First-principles data

| compound | system | method | remark | result |
|---|---|---|---|---|
| Cr at the Σ3 symmetric tilt boundary with (112) boundary plane and [1-10] tilt axis in fcc Cu | 1 solute atom per 0.63 nm² | GGA-PBEsol | the same calculation in r2SCAN missed its lab check | segregation energy at the preferred site with respect to the substitutional position in bulk Cu (negative = exothermic) -0.09 eV |
| F at the coincidence heterointerface of Cu(111) on Si-terminated 3C-SiC(111) | minimum-energy interstitial site, 1 solute atom/0.72 nm², supercell matching 13:9 surface cells, rotation θ = 13.9°, ε(SiC) = -1.4%, -1.4% | r²SCAN | not checked against measurements; an idealized interface, with no sites tried inside the SiC | segregation energy relative to a substitutional site in bulk Cu (negative = favorable segregation) -1.39 eV |
| W at the Cu(111)/TiN(111) coincidence interface with Ti-terminated TiN | substituting at the Cu site of greatest compression, areal density one solute per 0.66 nm², 4:3 cell matching, rotation angle 30°, TiN in-plane strains of -2.4% and -2.4% | r²SCAN | not checked against measurements; an idealized interface, with no sites tried inside the TiN | segregation energy relative to a substitutional site in bulk Cu (negative = favorable segregation) -0.23 eV |
| Ca at the Cu(111)/β-Si3N4(0001) coincidence interface | most open Cu site, solute density 1/0.50 nm⁻², coincidence cell 9:1, twist 0°, ε(Si3N4) = -0.3%, -0.3% | r²SCAN | not checked against measurements; an idealized interface, with no sites tried inside the Si3N4; the solute relaxes over 1 Å off that site | segregation energy relative to a substitutional site in bulk Cu (negative = favorable segregation) -2.10 eV |